First-principles data

Q: What does PBEsol on r2SCAN geometries give for cadmium incorporated on the carbon sublattice in cubic ZrC (Fm-3m) (chemical potentials bounded by the elemental phases or spontaneous vacancy formation, competing compounds not considered) (remark: not checked against measurements)?
A: The Cd impurity formation energy in the Zr-rich limit, referenced to bulk Cd is 3.92 eV and the Cd impurity formation energy in the C-rich limit, referenced to bulk Cd is 4.89 eV.

Task: estimate the optB86b-vdW on r2SCAN geometries result for molybdenum incorporated on the ruthenium sublattice in cubic RuSi (Pm-3m) (chemical potentials bounded by the elemental phases or spontaneous vacancy formation, competing compounds not considered) (remark: not checked against measurements; may not be converged with the cell's size).
Answer: Mo impurity formation energy in the Ru-rich limit, referenced to bulk Mo 0.07 eV and Mo impurity formation energy in the Si-rich limit, referenced to bulk Mo -0.53 eV

Task: estimate the PBEsol on r2SCAN geometries result for antimony on a lattice site in hexagonal Re (P63/mmc) (remark: not checked against measurements).
Answer: E_sol(Sb) vs. bulk Sb 1.42 eV

Q: What does r2SCAN+rVV10 on rescaled r2SCAN geometries give for nitrogen at an interstitial site in trigonal W2C (P-31m) (energetically most favorable site, N supplied by NH3 precursor, H2 given off) (remark: not checked against measurements; the lowest interstitial has a host atom off its site, which may take a high barrier to reach; in the undisturbed crystal it would dissolve less, bind to vacancies more strongly and perhaps move faster)?
A: The E_sol (no ZPE) is 1.79 eV and the heat of solution with the ZPE correction calculated in r2SCAN is 1.37 eV.

Task: estimate the optB86b-vdW on r2SCAN geometries result for Au on Al's site in NbAl3 (I4/mmm) (the lowest of the inequivalent sites, rich limits set by the pure elements or spontaneous vacancies, ignoring other compounds) (remark: not checked against measurements).
Answer: Au impurity formation energy in the Nb-rich limit, referenced to bulk Au -0.36 eV and Au impurity formation energy in the Al-rich limit, referenced to bulk Au 0.20 eV

Task: estimate the r2SCAN+rVV10 on r2SCAN geometries result for Mo_i in amorphous Y2Si2O7 (q = 0, ensemble mean over amorphous models, lowest-energy site in each) (remark: not checked against measurements; a learned potential made the glass).
Answer: E_sol vs. bulk Mo 3.77 eV and solution energy with a gas-phase Mo atom as reference -2.22 eV

Q: What does PBEsol on rescaled r2SCAN geometries give for Cl trapped at a vacancy of Si in Ni3Si (Pm-3m) (Cl next to 12 Ni, including the vacancy's formation, Cl taken from HCl with release of H2, removed Si referred to the pure element) (remark: not checked against measurements)?
A: The E_sol (no ZPE) is 5.49 eV and the heat of solution with the ZPE correction calculated in r2SCAN is 5.47 eV.

Q: What does PBEsol on r2SCAN geometries give for copper incorporated on the aluminum sublattice in cubic Mo3Al (Pm-3n) (chemical potentials bounded by the elemental phases or spontaneous vacancy formation, competing compounds not considered) (remark: not checked against measurements)?
A: The Cu impurity formation energy in the Mo-rich limit, referenced to bulk Cu is 0.38 eV and the Cu impurity formation energy in the Al-rich limit, referenced to bulk Cu is 1.34 eV.

Q: What does PBEsol on r2SCAN geometries give for antimony incorporated on the tungsten sublattice in hexagonal WC (P-6m2) (remark: not checked against measurements)?
A: The Sb impurity formation energy, referenced to bulk Sb and bulk W is 6.19 eV.

Q: What does optB86b-vdW on r2SCAN geometries give for tin incorporated on the silicon sublattice in orthorhombic TiSi2 (Cmcm) (most favorable crystallographically distinct site) (remark: not checked against measurements)?
A: The Sn impurity formation energy, referenced to bulk Sn and bulk Si is 1.33 eV.

Q: What does optB86b-vdW on r2SCAN geometries give for zinc at an interstitial site in hexagonal Pd2Si (P-62m) (remark: not checked against measurements)?
A: The E_sol(Zn) vs. bulk Zn is 0.02 eV.

Q: What does RPBE on rescaled r2SCAN geometries give for phosphorus at an interstitial site in cubic Pd (Fm-3m) (most favorable site, P 6-fold coordinated to Pd, μ_P referenced to PH3 consumed and H2 formed) (remark: not checked against measurements; run without spin, though r2SCAN would give the crystal moments)?
A: The E_sol (no ZPE) is -1.06 eV and the heat of solution with the ZPE correction calculated in r2SCAN is -1.21 eV.

Task: estimate the optB86b-vdW on r2SCAN geometries result for lanthanum incorporated on the silicon sublattice in orthorhombic NiSi (Pnma) (remark: not checked against measurements; may not be converged with the cell's size).
Answer: La impurity formation energy, referenced to bulk La and bulk Si 2.31 eV

Task: estimate the r2SCAN on r2SCAN+rVV10 geometries result for one N2 molecule in Nb2O5 in non-crystalline form (min.-energy site, 1 cell, d(center–nearest atom) = 1.13 Å in pristine glass, min. contact d(N···O) = 2.66 Å) (remark: not checked against measurements; a learned potential made the glass; bonds of the glass change; the energy may include a settling of the glass).
Answer: gas insertion energy E_ins (w.r.t. the free gas, negative for binding) -0.27 eV

Task: estimate the optB86b-vdW on r2SCAN geometries result for cadmium at an interstitial site in hexagonal Ti2AlN (P63/mmc) (remark: not checked against measurements; it pushes an atom of Al off its site).
Answer: E_sol(Cd) vs. bulk Cd 2.96 eV

Q: What does RPBE on rescaled r2SCAN geometries give for phosphorus at an interstitial site in cubic Mo3Si (Pm-3n) (P at its most stable position, relative to P2 gas) (remark: not checked against measurements)?
A: The E_sol (no ZPE) is 4.34 eV and the heat of solution with the ZPE correction calculated in r2SCAN is 4.39 eV.

Task: estimate the DFT (r2SCAN) result for Ir_i in amorphous Si2N2O (defect charge +2, E_F at mid-gap, mean over cells (lowest-energy site in each)) (remark: not checked against measurements; a learned potential made the glass; the guest binds to a flaw of the glass in some cells).
Answer: E_sol vs. bulk Ir 5.86 eV and solution energy with a gas-phase Ir atom as reference -1.24 eV

Q: What does PBEsol on r2SCAN geometries give for Be on Ni's site in NiSi2 (Fm-3m) (rich limits set by the pure elements or spontaneous vacancies, ignoring other compounds) (remark: not checked against measurements)?
A: The Be impurity formation energy in the Ni-rich limit, referenced to bulk Be is 2.17 eV and the Be impurity formation energy in the Si-rich limit, referenced to bulk Be is 0.82 eV.

Task: estimate the PBEsol on r2SCAN geometries result for Nb_i in amorphous Ta50Si20N30 (initially placed in the largest voids and relaxed, averaged over sites) (remark: not checked against measurements; a learned potential made the glass; an estimate, as the glass settled further at some sites).
Answer: E_sol vs. bulk Nb 0.01 eV

Task: estimate the DFT (r2SCAN) result for tin incorporated on the tantalum sublattice in trigonal Ta2C (P-3m1) (chemical potentials bounded by the elemental phases or spontaneous vacancy formation, competing compounds not considered) (remark: not checked against measurements).
Answer: Sn impurity formation energy in the Ta-rich limit, referenced to bulk Sn 3.38 eV and Sn impurity formation energy in the C-rich limit, referenced to bulk Sn 2.29 eV

Task: estimate the DFT (r2SCAN) result for lanthanum at an interstitial site in hexagonal Ta5N6 (P63/mcm) (remark: not checked against measurements; the ideal crystal is unstable in this method).
Answer: E_sol(La) vs. bulk La 2.44 eV

Task: estimate the r2SCAN+rVV10 on rescaled r2SCAN geometries result for interstitial S in AuAl2 (Fm-3m) (most stable site, S takes a site of Au and pushes that atom out, S next to 4 Al, host Au displaced off the lattice sites, S taken from H2S with release of H2) (remark: not checked against measurements; the lowest interstitial has a host atom off its site, which may take a high barrier to reach; in the undisturbed crystal it would dissolve less, bind to vacancies more strongly and perhaps move faster).
Answer: E_sol (no ZPE) 1.70 eV and heat of solution with the ZPE correction calculated in r2SCAN 1.61 eV

Task: estimate the PBEsol on rescaled r2SCAN geometries result for phosphorus trapped by the carbon vacancy in cubic TiC (Fm-3m) (P neighboring 6 Ti, incl. C vacancy formation, μ_P from PH3 with H2 as product, μ_C from pure C) (remark: not checked against measurements).
Answer: E_sol (no ZPE) 0.86 eV and heat of solution with the ZPE correction calculated in r2SCAN 0.71 eV

Q: What does optB86b-vdW on r2SCAN geometries give for cobalt incorporated on the zirconium sublattice in orthorhombic ZrSi2 (Cmcm) (remark: not checked against measurements)?
A: The Co impurity formation energy, referenced to bulk Co and bulk Zr is 2.89 eV.